{"compound": "ordered Mg0.5Zn0.5Lu", "space_group": "P4/mmm", "system": "in the MgLa2Zn lattice", "method": "MACE-MPA-0 (machine-learned potential)", "remark": "without LO-TO splitting", "top optical phonon [cm-1]": 140}